DFT results

| crystal | space group | case | theory | remark | result |
|---|---|---|---|---|---|
| Li3Cd | Fm-3m | - | PW91 | - | lowest optical phonon frequency at Γ (imaginary shown as negative) 171.8 cm⁻¹ |
| ordered In0.75Ga0.25Se0.5S0.5 | P3m1 | - | PBEsol+D3(BJ) | - | m_e* 0.09 m_0 |
| Pb2HfSnO6 | P4/mmm | at 16 gigapascals | DFT (PBEsol) | - | volume change -7.473 % |
| Ba3Al3SiGe2 | R32 | +4.5% biaxial strain in the (0001) plane | DFT-LDA | - | DOS within ~0.2 eV of E_F 0.633 states/eV per atom |
| Ru2CoPd | P4/mmm | lattice parameters set to Fe2CoPd values | DFT-LDA | doubtful | net spin moment 0.31 μ_B/atom |
| CoFe | Amm2 | - | MACE-MPA-0 (machine-learned potential) | - | formation energy 0.00 eV per atom |
| SnC3Si | R3m | at 8 gigapascals | DFT-LDA | - | volume change -3.857 % |
| zinc-blende AlP | F-43m | - | DFT (PBE) | - | volume 20.9 Å³/atom |
| ordered Ga0.5Al0.5Sb | P-4m2 | - | PET-OMAD-S+D3(BJ) (machine-learned potential) | - | single-crystal elastic constant C44 37.30 GPa |
| BeBrCl | Ima2 | +2% strain along [001], no Poisson relaxation | GLLB-SC | - | m_e* 0.51 m_0 |
| Co3Ni5B4 | Amm2 | -3% biaxial strain in the (001) plane | PET-OMat-S (machine-learned potential) | - | E_strain 22.98 meV atom⁻¹; mean biaxial stress (tension positive) -14.72 GPa |
| Hf2TiCN2 | Imm2 | +1.5% biaxial strain in the (001) plane | SevenNet-0 (machine-learned potential) | - | volume 11.5 Å³/atom |
| La2LuAlO6 | R-3 | - | DFT (PBEsol) | - | formation energy -3.39 eV per atom |
| ordered Hf1.5Ti0.5AlC | P-3m1 | P-3m1 ordering, 17% unlike pairs | PET-MAD-S 1.6 (machine-learned potential) | - | volume 15.8 Å³/atom |
| Mg3Be3Zn2S8 | C2/m | - | MACE-MPA-0 (machine-learned potential) | - | volume 17.4 Å³/atom |
| ordered PbSn0.5Ge0.5 | P-4m2 | -3% strain applied along the [110] axis | DFT-LDA | - | DOS within ~0.2 eV of E_F 0.138 states/eV per atom; E_strain 3.506 meV atom⁻¹; uniaxial stress (tension positive) -1.135 GPa |